tetragonal Sr2MgZn (P4/mmm), (110) surface, 11.0 Å film by DFT-HSE06 -> theoretical band gap 0.00 eV
monoclinic CdBr2 (C2/m) by HSE06+D3 -> theoretical band gap 4.08 eV [lab value: CdBr2 (R-3m): band gap = 4.47 eV]
tetragonal Ti2Nb2CN3 (P4mm), (110) surface, 8.7 Å film by DFT-HSE06 -> theoretical band gap 0.00 eV
tetragonal Zr2FeIn (P4/mmm), (110) surface, 6.7 Å film by PBEsol+SOC -> theoretical band gap 0.00 eV
tetragonal CaTiIr2Ge (I-4m2), (100) surface, 8.1 Å film by mBEEF -> theoretical band gap 0.00 eV
triclinic Sc8Hf2Zr (P-1), (110) surface, 8.6 Å film by DFT-HSE06 -> theoretical band gap 0.00 eV
Zn3SeTe2 (P63mc) by DFT-HSE06 -> theoretical band gap 1.55 eV
monoclinic Hf2V2C3 (C2/m), (001) surface, 5.0 Å film by HISS -> theoretical band gap 0.00 eV
Pt2CuIn (I4/mmm) by HSE12s -> theoretical band gap 0.00 eV
orthorhombic Bi2SnO5 (Cmc21) by GW (G0W0 from HSE06) -> theoretical band gap 3.35 eV
monoclinic Ba2TaN3 (C2/c), (001) surface, 13.2 Å film by HSE12s -> theoretical band gap 2.84 eV
CaIrGaSn (Cmc21), (010) surface, 10.5 Å film by DFT-PBEsol -> theoretical band gap 0.00 eV
GaBr2, (001)-oriented film, about 10 Å thick, with I for the outermost Br by DFT-HSE06 -> theoretical band gap 3.50 eV
tetragonal Mg3RhAg2 (P4/mmm), (101) surface, 9.1 Å film by rVV10 -> theoretical band gap 0.00 eV
Sc2Au2Zn3, (100)-oriented film, about 9 Å thick (on the ordered crystal's own axes), with Cu for the outermost Au by DFT-r2SCAN -> theoretical band gap 0.00 eV
AlGa3N3P (Pm) by DFT (LDA) -> theoretical band gap 0.00 eV
tetragonal RhCo8 (I4/mmm) by v2-sregTM -> theoretical band gap 0.00 eV
orthorhombic SnSiGe2 (Pmc21), (010) surface, 14.2 Å film, hydrogen-capped by DFT-PBEsol -> theoretical band gap 0.25 eV
CuAsSe2, (100)-oriented film, about 8 Å thick (on the ordered crystal's own axes), with Bi for the outermost As by DFT (LDA) -> theoretical band gap 0.28 eV
trigonal PdNi3GeSi (P3m1) by HSEsol -> theoretical band gap 0.00 eV
trigonal RbCdBiBr6 (P312) by DD-r2SCANH -> theoretical band gap 5.53 eV
monoclinic Pt6Zn2PbSb3 (Pm) by DFT-HSE06 -> theoretical band gap 0.00 eV
rhombohedral V4Cr (R-3m), (10-11) surface, 10.3 Å film by HSEsol -> theoretical band gap 0.00 eV
rhombohedral Ir4Sb4Se3S (R3) by DFT-HSE06 -> theoretical band gap 1.99 eV
tetragonal YTiGe (I4/mmm), (100) surface, 4.0 Å film by DFT-r2SCAN -> theoretical band gap 0.00 eV
Ca4Mg (P-421c), (001) surface, 15.4 Å film by DFT-PBEsol -> theoretical band gap 0.00 eV
La3Pt2Cu4, (001)-oriented film, about 8 Å thick ({10-11} on the underlying hexagonal axes) by MVS -> theoretical band gap 0.00 eV
Cs2InBr3Cl2 (Cm) by PBE0 -> theoretical band gap 4.91 eV
tetragonal ZrMnPt2 (I-4m2), (100) surface, 3.9 Å film by DFT-r2SCAN -> theoretical band gap 0.00 eV
rhombohedral KRhSe2 (R3m), (11-20) surface, 3.8 Å film by DFT-HSE06 -> theoretical band gap 0.00 eV
tetragonal Sr3Ca4Zn (P4/mmm) by DFT-r2SCAN -> theoretical band gap 0.00 eV
orthorhombic Pb2CdS3 (Immm), (001) surface, 18.2 Å film by HSEsol -> theoretical band gap 1.06 eV